DFT results

When CdSb2F8 (C2/c) is calculated with optB86b-vdW, the E_f is -2.34 eV per atom.
When hexagonal TiB2 is calculated with r²SCAN, the E_f is -1.12 eV per atom. In the lab, it shows a formation enthalpy of -72 kcal/mol (298 K).
We ran r²SCAN on NaAgGa2O4 (I-4) and found that its E_f is -1.69 eV per atom.
We ran r2SCAN+rVV10 on γ-In2Se3 and found that its E_f is -0.67 eV per atom. Experiment gives In2Se3 (phase not stated) a formation enthalpy of -82.2 kcal/mol, or -0.713 eV/atom (298 K, combustion calorimetry).
When tetragonal SnInCuSe4 (I-4) is calculated with r²SCAN, the E_f is -0.50 eV per atom.
We ran r²SCAN on KPt2Ge2 (I4/mmm) and found that its E_f is -0.47 eV per atom.
When tetragonal W5V3 (P4/mmm) is calculated with r²SCAN, the E_f is -0.09 eV per atom.
When spinel Al2CdS4 is calculated with r²SCAN, the E_f is -1.14 eV per atom.
When KCo2N2 (I4/mcm) is calculated with r2SCAN+rVV10, the E_f is -0.04 eV per atom.
We ran HSE06 on BaSnO2 (P21/c) and found that its E_f is -2.02 eV per atom.
We ran r2SCAN+rVV10 on tetragonal AlAuSe2 (I-42d) and found that its E_f is -0.53 eV per atom.
We ran r²SCAN on A-site-ordered perovskite Cr4Mn3LaO12 and found that its E_f is -2.52 eV per atom.
When orthorhombic V2NaO4 (Pmmn) is calculated with r²SCAN, the E_f is -2.52 eV per atom.
When tetragonal Pd5Sc4La (P4/mmm) is calculated with r²SCAN, the E_f is -0.88 eV per atom.
We ran r²SCAN on cubic Cr2MgSe4 (Fd-3m) and found that its E_f is -1.04 eV per atom.
When cubic AuGd (Pm-3m) is calculated with r²SCAN, the E_f is -0.84 eV per atom.
When dimorphite (As4S3) (Pnma) is calculated with r2SCAN+rVV10, the E_f is -0.12 eV per atom.
We ran HSE06 on tetragonal ZnAg2SiTe4 (I-4) and found that its E_f is -0.30 eV per atom.
We ran PBEsol on orthorhombic GaHf3O (Cmcm) and found that its E_f is -1.33 eV per atom.
When PrRh3B (Pm-3m) is calculated with r²SCAN, the E_f is -0.72 eV per atom.
We ran r²SCAN on Ba2CuS3 (Immm) and found that its E_f is -1.68 eV per atom.
When cubic V6GeSi (Pm-3) is calculated with r²SCAN, the E_f is -0.45 eV per atom.
We ran r²SCAN on cubic AlCu (Pm-3m) and found that its E_f is -0.17 eV per atom. Experimentally, AlCu (η2, C2/m) has a formation enthalpy of -39.9 kJ/mol.
When Ti3GaN (Pm-3m) is calculated with r²SCAN, the E_f is -1.06 eV per atom.
When elpasolite GaNaRb2F6 is calculated with HSE06, the E_f is -2.94 eV per atom.
When chalcopyrite ZnGeSb2 (I-42d) is calculated with PBEsol, the E_f is 0.02 eV per atom.
We ran PBEsol on rhombohedral Tm4BS3 (R-3m) and found that its E_f is -1.61 eV per atom.
When TlGdSe2 (R-3m) is calculated with r²SCAN, the E_f is -1.58 eV per atom.
We ran r2SCAN+rVV10 on monoclinic MoLiRbO4 (Cc) and found that its E_f is -2.32 eV per atom.
We ran r2SCANh on monoclinic Cu2PbO2 (C2/c) and found that its E_f is -0.81 eV per atom.
When monoclinic Cd2CaSe3 (Cc) is calculated with r²SCAN, the E_f is -1.17 eV per atom.
We ran PBEsol on tetragonal Bi2SnLa4 (I-42d) and found that its E_f is -0.90 eV per atom.